Pt<sub>Ti</sub> in anatase TiO<sub>2</sub> (space group I4<sub>1</sub>/amd) was studied in DFT-r2SCAN (remark: the spin is unsure), where its local moment on the Pt atom (charge +4, in its PAW sphere) equals 0.45 μB, its local moment on the Pt atom (charge +3, in its PAW sphere) equals 0.81 μB, its local moment on the Pt atom (charge +2, in its PAW sphere) equals 0.66 μB and its local moment on the Pt atom (charge +1, in its PAW sphere) equals 0.39 μB.